Calculations on ScCuS$_{2}$ (space group R3m, no. 160) with DFT-PBEsol yield a static dielectric constant of 20.0. Calculations on ZrSi$_{3}$C$_{4}$ (space group P$\bar{4}$m2, no. 115) with DFT-PBEsol (remark: doubtful) yield a static dielectric constant of 15.6. With DFT-PBEsol, we obtain for SrTiIrGa (space group F$\bar{4}$3m, no. 216) (remark: doubtful) a static dielectric constant of 58.4. With DFT-r2SCAN, we obtain for BaSrBi$_{2}$S$_{5}$ (space group Cm, no. 8) ([100]–[010] shear strain: +1.2%) a static dielectric constant of 52.3. Calculations on CsNa$_{2}$SbSe$_{3}$S (space group Cm, no. 8) with DFT-PBEsol yield a static dielectric constant of 8.2. Calculations on tin sesquioxide (Sn$_{2}$O$_{3}$) (space group P2$_{1}$/c, no. 14) (-2.25% biaxial strain in (001), no Poisson relaxation) with DFT-r2SCAN yield a static dielectric constant of 17.9. With DFT-r2SCAN, we obtain for BaCa$_{2}$Pb$_{3}$S$_{6}$ (space group C2/m, no. 12) a static dielectric constant of 34.2. With DFT-PBEsol, we obtain for Fr4ZnP2 (space group R-3m) (remark: doubtful) a static dielectric constant of 10.2. With DFT-r2SCAN, we obtain for YAgS$_{2}$ (space group P2/m, no. 10) a static dielectric constant of 15.6. Calculations on magnesium niobate (MgNb$_{2}$O$_{6}$) (space group Amm2, no. 38) with DFT-PBEsol yield a static dielectric constant of 7.2. Experiment gives MgNb2O6 (Pbcn) a static permittivity of 21.4 (ceramic, microwave frequency). With DFT-r2SCAN, we obtain for mercury(II) molybdate (HgMoO$_{4}$) (space group C2/c, no. 15) (under biaxial strain of -1.2% in the (100) plane) a static dielectric constant of 11.9. Calculations on cubic perovskite cesium magnesium chloride (space group Pm$\bar{3}$m, no. 221) (at 4 GPa) with DFT-r2SCAN yield a static dielectric constant of 6.5. Calculations on cesium hydrosulfide (CsHS) (space group P2$_{1}$/m, no. 11) with DFT-r2SCAN yield a static dielectric constant of 6.5. Calculations on GaAlB$_{2}$As$_{4}$ (space group Amm2, no. 38) with DFT-PBEsol (remark: doubtful) yield a static dielectric constant of 13.4. Calculations on KLi$_{2}$SbS$_{4}$ (space group I$\bar{4}$2m, no. 121) with r2SCAN+D3(BJ) yield a static dielectric constant of 7.3. Calculations on MgZnSnO$_{4}$ (space group Imma, no. 74) with DFT-PBEsol yield a static dielectric constant of 10.1.